diamond cubic silicon (Fd$\bar{3}$m), substitutional Ge atom adjacent to a Si self-interstitial, charge +1, spin 1/2, about Cs symmetry, nucleus: Si with 4 Si at 2.35 to 2.37 Å, 4.47 Å from the atom with the most spin by HSE (remark: this charge is never the stable one; the isotropic part lacks core polarization) → isotropic part of the ²⁹Si hyperfine tensor -59.7 MHz, axial spin-dipolar term b of the ²⁹Si A-tensor (A∥ = a$_{iso}$ + 2b) -2.28 MHz